r2SCAN predicts that monoclinic Ag1 Al1 S4 Sn1 [C2] (on the lattice of AgAlGeS4) has a reciprocal of the direction-averaged inverse hole effective mass of 1.731 mₑ.

r2SCAN predicts that B7P2AsSb4 [R3m] has a reciprocal of the direction-averaged inverse hole effective mass of 0.249 mₑ.

r2SCAN predicts that orthorhombic cadmium diphosphide (CdP$_{2}$) [Pna2$_{1}$] (at 4 GPa) has a reciprocal of the direction-averaged inverse hole effective mass of 0.540 mₑ.

optB88-vdW predicts that monoclinic ordered Mg$_{0.5}$Zn$_{0.25}$Hg$_{0.25}$S$_{0.25}$Se$_{0.75}$ [Pm] (at 2 GPa) has a reciprocal of the direction-averaged inverse hole effective mass of 0.309 mₑ.

HSE06 predicts that cubic Cs2 I6 Th1 [Fm$\bar{3}$m] (remark: doubtful) has a reciprocal of the direction-averaged inverse hole effective mass of 1.106 mₑ.

mBEEF predicts that monoclinic As1 B2 Ga4 N4 P1 [Cm] has a reciprocal of the direction-averaged inverse hole effective mass of 0.313 mₑ.

optB86b-vdW predicts that monoclinic C$_{18}$H$_{16}$O$_{4}$S$_{2}$ [P2$_{1}$/c] (at 4 GPa) has a reciprocal of the direction-averaged inverse hole effective mass of 2.054 mₑ.

r2SCAN gives CuCN [P6mm] (+1.2% biaxial strain in the (11-20) plane) a reciprocal of the direction-averaged inverse hole effective mass of 2.222 mₑ, an E$_{strain}$ of 4.176 meV per atom and an average in-plane stress (tensile positive) of 3.721 GPa.

PBEsol+D3(BJ) gives triclinic C$_{26}$H$_{26}$Br$_{2}$N$_{2}$O$_{3}$ [P$\bar{1}$] (remark: doubtful) a reciprocal of the direction-averaged inverse hole effective mass of 2.142 mₑ.

TASK gives triclinic C$_{6}$H$_{8}$O$_{4}$ [P1] (at 4 GPa) (remark: doubtful: the cell's symmetry or starting geometry may have kept it from a lower structure) a reciprocal of the direction-averaged inverse hole effective mass of 4.548 mₑ.

r2SCAN gives monoclinic Br2 Cl2 I2 Rb2 Te1 [C2/m] (-1.5% uniaxial strain along [010]) a reciprocal of the direction-averaged inverse hole effective mass of 1.126 mₑ, an E$_{strain}$ of 0.336 meV per atom and a uniaxial stress σ (positive in tension) of -0.169 GPa.

r2SCAN+rVV10 gives monoclinic C$_{2}$H$_{9}$N$_{11}$O$_{8}$ [C2/c] (at 2 GPa) a reciprocal of the direction-averaged inverse hole effective mass of 3.990 mₑ.